Simulation summary

gaseous PtOF2, name: difluorooxoplatinum / ωB97M-V//ωB97X-D3(BJ) / ground-state spin multiplicity 3
amorphous 2:2:1 indium-gallium-zinc oxide, In atom (bonded to 5 O at 2.05 to 2.37 Å), pristine, quenched model 2 / r2SCAN with semicore states (remark: such values missed their lab check, which had only other elements; a learned potential made the glass) / quadrupole coupling C_Q of ¹¹⁵In 310 MHz
(2×1)-reconstructed Si(100) carrying one H on every dimer atom, etch step (*Si)2(*SiH)SiH + F2(g) → (*Si)2(*SiH)SiF + HF(g) (F2 replacing H), surface unit cell of 1.18 nm² / HSE06-D3(BJ)//r2SCAN+rVV10 (remark: r2SCAN+rVV10 missed its lab check on barriers; a lower path may exist; no saddle was found) / overall barrier (largest rise from any state to a later one, desorption included) 0.33 eV
bulk Hf0.5Zr0.5O2 in the Pca2_1 phase, ordered alloy, at +1% biaxial strain in its (001) plane / r2SCAN+rVV10 (remark: not checked against measurements) / edge a of its 12-atom cell 5.298 Å / edge b of its 12-atom cell 5.085 Å / edge c of its 12-atom cell 5.026 Å
bare Cu(100), ordered monolayer of the phosphonic acid C18H39O3P (R-PO(OH)2 → RPO3H* + ½ H2, R = octadecyl), 3.94 molecules per nm², 1 per cell / BEEF-vdW on rev-vdW-DF2 geometries (remark: this kind of calculation missed its lab check; such changes were mostly too negative) / change in work function on coating -1.28 eV
[Ti(OH)4(H2O)2](aq) + NO3⁻(aq) + H⁺(aq) ⇌ [TiO(NO3)(OH)(H2O)3](aq) + H2O, ligand, in any protonation state: nitrate / PBE0-D3(BJ)/SMD//B3LYP-D4 with 12 explicit outer waters (remark: not checked against measurements, and ωB97M-V/SMD's mean absolute error on binding constants is 1.8 log units) / log10 of the equilibrium constant at 25 °C 4.0
splitting of surface-bound HCl into chlorine and hydrogen adatoms on the (111) face of rhodium already carrying 7.9 CO per square nanometer, 1.01 nm² surface supercell / r2SCAN+rVV10//rev-vdW-DF2 (remark: the same calculation in rev-vdW-DF2 missed its lab check on clean surfaces' barriers; the slab's lower magnetic state isn't used; the clean surface's value is doubtful) / energy of the transition state less that on the clean surface, both relative to the gas 0.15 eV
bare α-Al2O3(0001), Al atom (bonded to 3 Cl, and to 3 O of the surface) of intact adsorbed AlCl3, coverage 0.73 per nm² / HSE06 ΔSCF on r2SCAN+rVV10 geometries (remark: its lab check passed, but had no case like this) / core-level Al 2p3/2 binding-energy shift (relative to the substrate's own line) 2.06 eV
β-Si3N4(0001) with 6.0 F and 6.0 NH per nm², surface N atom (bonded to 2 Si, and to F of the adsorbate; 2.8 Å below the adsorbate-free surface's top heavy atom) beside reacted F2 (split into F (on N) and F (on Si)), adsorbed at a surface density of 0.67 × 10¹⁴ per cm² / PBEsol ΔSCF on r2SCAN+rVV10 geometries (remark: its lab check passed, but had no case like this; other products may be lower; less sure, as electrons probably drifted into a level that the hole pulls down) / core-level N 1s binding energy (from the vacuum level of the adsorbate-free surface, calibrated to one measured line) 404.71 eV / core-level N 1s binding-energy shift (relative to the substrate's own line) 1.91 eV
low-density a-InGaZnO4 model with ρ = 4.75 g·cm⁻³, O atom (bonded to 1 In and 2 Zn; 2.60 Å from the defect) at interstitial H (charge -1; as a hydroxyl; nearest metals Zn at 2.4 Å, Zn at 2.4 Å, Zn at 2.5 Å, Zn at 2.5 Å and Ga at 2.6 Å) / LAK on r2SCAN geometries (remark: such values missed their lab check; a learned potential made the glass; it may ionize in a larger cell; metals trap two of the electrons, and in HSE06 such forms are almost never as stable as charge +1) / quadrupole coupling C_Q of ¹⁷O 3.44 MHz
Si(OH)2O(SiH2O) ring + OH⁻ reaction (aqueous, Si-O cleavage at Si(OH)2-O, strained SiO2 cluster model), 3 extra explicit H2O, [etchant] = 1 M, associative pathway / ωB97M-V/SMD//B3LYP-D4 (remark: this method missed its lab check) / Gibbs energy of the product complex relative to the separated reactants (25 °C) -115.3 kJ/mol
H⁻ formation from gaseous GaHI by electron-induced ion-pair dissociation, leaving GaI⁺ / B2GP-PLYP-D3(BJ)//ωB97X-D3(BJ) (remark: not checked against measurements) / thermochemical threshold energy at 0 K 9.49 eV
Ga single atom on pristine 1H-phase MoTe2 monolayer, free-standing / r2SCAN+rVV10 (remark: not checked against measurements) / barrier to pass through the sheet from where it lands 2.08 eV
AlMe3 adsorbed on hydroxylated wurtzite ZnO(0001), with 5.6 bridging OH per nm², adsorbed without dissociation, 0.92/nm² / r2SCAN+rVV10 (remark: partly dissociated, with a bond stretched by over 18%; the slab has an unscreened polarization field; at best metastable, as a reacted form is lower in r2SCAN+rVV10; a bond of the surface opens) / shortest bond from adsorbate Al to surface Zn 2.80 Å / shortest bond from adsorbate C to surface Zn 2.08 Å / shortest bond from adsorbate Al to surface O 1.86 Å / largest change in Al-C bond length on adsorption 0.363 Å / largest change in C-H bond length on adsorption 0.010 Å
amorphous 4:2:3 indium-gallium-zinc oxide, In atom (bonded to 6 O; to 5 O without the defect; 3.93 Å from the defect) at interstitial H (charge -1; as H on metal; nearest metals In at 1.9 Å, Ga at 2.0 Å, Ga at 2.1 Å, Ga at 2.8 Å and Zn at 3.4 Å) / HSE06 on r2SCAN geometries (remark: such values missed their lab check, which had only other elements; a learned potential made the glass; usually not the lowest form at this charge) / quadrupole coupling C_Q of ¹¹⁵In 255 MHz
Sc-doped, O-deficient anatase TiO2 (2 Sc_Ti + 1 V_O in 8 f.u.), relaxed to zero stress, lowest-energy configuration sampled, SG P1, axes as in ideal anatase, a ≤ b / LDA (remark: not checked against measurements; the anatase cell is probably only metastable; the anatase cell is partly reconstructed; an anion lies between two sites, so this means little; includes local shifts around the defects) / mean polar displacement of Ti along a 0.049 Å / mean polar displacement of Ti along b 0.005 Å / mean polar displacement of Ti along c 0.050 Å / ionic polarization from formal charges 7.4 μC/cm²
HfO2(-111) (monoclinic, hydroxylated, 2.3 terminal OH nm⁻² + 2.3 bridging OH nm⁻²), surface Hf atom (bonded to 6 O and H; 1.6 Å below the adsorbate-free surface's top heavy atom) beside reacted SiH3Cl (split into SiH3 (on Hf and O) and Cl (on Hf)), adsorbed at a surface density of 0.76 × 10¹⁴ per cm² / HSE06 ΔSCF on r2SCAN+rVV10 geometries (remark: its lab check passed, but had no case like this; its calibration, in a metal, may not carry over; other products may be lower; less sure for a transition metal in a compound) / core-level Hf 4f7/2 binding energy (from the vacuum level of the adsorbate-free surface, calibrated to one measured line) 21.51 eV
O in place of N at the 180° domain wall on (21-30) in wurtzite AlN, an IDB* with a kink every 2½ cells, whose step moves those kinks, charge +1, one defect per 82 Å² of wall / r2SCAN+rVV10 / shortest bond of O (at its best place at the wall) 1.91 Å / Bader charge of O (at its best place at the wall) -1.79 e / shortest bond of O (in its preferred domain) 1.95 Å / Bader charge of O (in its preferred domain) -1.80 e
diamond-cubic Ge (Fd-3m), Ga on Ge's site next to a vacancy of Ge, net spin 0 μB at charge -1 and 1 μB at charge -2 / DD-r2SCAN (remark: the spin is unsure; depends on the cell's size; such values missed their lab check) / vertical emission energy if radiative (electron capture at charge -1) 0.33 eV / vertical photoionization energy (electron release from charge -2) 0.38 eV / vertical emission energy if radiative (hole capture at charge -2) 0.33 eV / vertical photoionization energy (hole release from charge -1) 0.37 eV
the gas-phase reaction SiCl2(NH2)2 → SiCl(NH2)2 + Cl / PBE0-D3(BJ) / Si-Cl distance to the leaving ligand in the reactant 2.057 Å / total Wiberg-Mayer bond order to the leaving ligand 0.84 / relaxed force constant of the bond that breaks 266 N/m / Bader charge on the leaving ligand in the reactant -0.78 e / electronic dissociation energy to unrelaxed fragments 480 kJ/mol
the gas-phase ligand exchange MoOCl3 + AlH(CH3)2 → MoH(O)Cl2 + Al(CH3)2Cl / collision theory for hard spheres 5 Å across (remark: not checked against measurements; no saddle was found, and the real rate may be far lower) / log10 of an upper bound on the rate constant in cm³ molecule⁻¹ s⁻¹ (100 °C, high-pressure limit) -9.5 / log10 of an upper bound on the rate constant in cm³ molecule⁻¹ s⁻¹ (200 °C, high-pressure limit) -9.4 / log10 of an upper bound on the rate constant in cm³ molecule⁻¹ s⁻¹ (300 °C, high-pressure limit) -9.4 / log10 of an upper bound on the rate constant in cm³ molecule⁻¹ s⁻¹ (400 °C, high-pressure limit) -9.4
Cu2HfIn (Fm-3m) / HSE (remark: not checked against measurements) / Fermi surface area summed over both spins 24.1 Å⁻² / mean Fermi velocity 9.12 ×10⁵ m/s / density of states at the Fermi level 0.262 states/(eV atom)
reaction CH2CH* + O* → C2H2* + OH* on the Ni(111) surface / RPBE//rev-vdW-DF2 (remark: not checked against measurements) / reaction energy (each species adsorbed separately) -0.35 eV
the aqueous cleavage of the Si-Si bond of Si(SiH3)2(OH)-SiH3 (a cluster model of silicon) by OH⁻ with N(CH3)4⁺, 3 further explicit waters, etchant at 1 mol/L, its parts already together, associative path / PBE0-D3(BJ)/SMD//B3LYP-D4 (remark: this method missed its lab check) / Gibbs energy of the reactant complex relative to the separated reactants (25 °C) -22.2 kJ/mol / Gibbs energy of the first transition state relative to the separated reactants (Si-O forms, 25 °C) 33.6 kJ/mol / Gibbs energy of the first intermediate relative to the separated reactants (adduct, 25 °C) 8.0 kJ/mol / Gibbs energy of the second transition state relative to the separated reactants (Si-Si breaks, 25 °C) 22.8 kJ/mol / Gibbs energy of the second intermediate relative to the separated reactants (with the bond broken and a new group on the center, 25 °C) -1.0 kJ/mol / Gibbs energy of the third transition state relative to the separated reactants (H transfer, 25 °C) -1.1 kJ/mol